DFT-HSE06 predicts that a Si dangling bond (backed by three O) with Sb in place of the Si near the interface of SiO2 on Si(001) (3.1 Å from interface 1 on the amorphous SiO₂ side) (remark: one site in one model; not checked against measurements) has a passivation reaction energy (negative if exothermic) exchanging atoms with rhombohedral Sb and Si (Fermi level at mid-gap of Si) of 1.33 eV.
HISS predicts that a Si dangling bond (backed by two N and one O) with Sb in place of the Si near the interface of SiO2 on Si3N4 (0.7 Å from interface 2 on the amorphous Si₃N₄ side) (remark: one site in one model; not checked against measurements) has a passivation reaction energy (negative if exothermic) exchanging atoms with rhombohedral Sb and Si (Fermi level at mid-gap of amorphous Si3N4) of 1.30 eV.
DFT-HSE06 predicts that a Si dangling bond (backed by two Si and one O) with Sb in place of the Si near the interface of HfO2 on Si(001) (at a depth of 0.5 Å in Si, measured from interface 1 between its upper (001) face and HfO₂) (remark: one site in one model; not checked against measurements) has a passivation reaction energy (negative if exothermic) exchanging atoms with rhombohedral Sb and Si (Fermi level at mid-gap of Si) of -0.16 eV.
DFT-r2SCAN predicts that a Si dangling bond (backed by two Si and one O) with Sb in place of the Si near the interface of HfO2/SiO2 on Si(001) (at a depth of 0.6 Å in Si, measured from interface 1 between its upper (001) face and SiO₂) (remark: one site in one model; not checked against measurements) has a passivation reaction energy (negative if exothermic) exchanging atoms with rhombohedral Sb and Si (Fermi level at mid-gap of Si) of 0.20 eV.